Calculations on diffusion of the Sc self-interstitial along the Σ5 (310)[001] symmetric tilt grain boundary in L12 Al3Sc with r2SCAN meta-GGA (remark: not checked against measurements; the defect's lowest form includes an antisite, and might come apart) yield a segregation energy from the same defect in bulk Al3Sc (negative if bound) of -3.22 eV.